Computed values

| Crystal | Space group | Case | Method | Result |
|---|---|---|---|---|
| B4 MgSe(11-20) surface | - | film thickness 4.2 Å | HSE06@PBE | E_vac − E_VBM 7.03 eV |
| TiTaCAl(11-20) surface | R3m, rhombohedral | film thickness 4.6 Å | PBE | electronic DOS in a window of about ±0.2 eV centered on the Fermi energy 0.602 states/eV per atom |